formula & space group & system & functional & remark & E$_{form}$ [eV atom⁻¹] \\
\hline
Ba2AlBi5 & I4mm & - & PBEsol & - & -0.45 \\
orthorhombic Be1 Hg1 Se5 Zn3 & C222, no. 21 & C2 order with 40% unlike pairs & PBEsol & doubtful: it relaxed to a cell whose proportions differ from the given one's by over 8% & -0.57 \\
monoclinic As2 Ga3 In1 N2 & Pm, no. 6 & - & RPA@r²SCAN & - & -0.19 \\
tetragonal Ag1 Ca2 Pt4 Sb3 & P-4m2, no. 115 & - & MS1 & doubtful: it includes the strain energy of another functional's geometry & -0.72 \\
V6C3N & R3 & - & vdW-DF-C09 & doubtful: it includes the strain energy of another functional's geometry & -0.81 \\
orthorhombic CH$_{3}$Br & Cmc2$_{1}$, no. 36 & - & r²SCAN-L & doubtful: it includes the strain energy of another functional's geometry & -0.27 \\
tetragonal F4 La2 Se2 Sr1 & I4/mmm, no. 139 & - & AM05 & doubtful: it includes the strain energy of another functional's geometry & -3.25 \\
monoclinic Li5 O4 Sb1 & C2/m, no. 12 & - & LDA & - & -1.88 \\
MgCdPbSnTe4 & P2/m & - & BEEF-vdW & doubtful: it includes the strain energy of another functional's geometry & -0.42 \\
monoclinic Cd1 Pb2 S6 Sn3 & C2/m, no. 12 & - & r²SCAN-L & doubtful: it includes the strain energy of another functional's geometry & -0.56 \\
cubic Ga1 Rh2 Zr1 & Fm-3m, no. 225 & - & LDA & doubtful: it includes the strain energy of another functional's geometry & -0.87 \\
rhombohedral Cr2 Ni1 O6 Ti1 & R3, no. 146 & - & optB88-vdW & doubtful: it includes the strain energy of another functional's geometry & -2.43 \\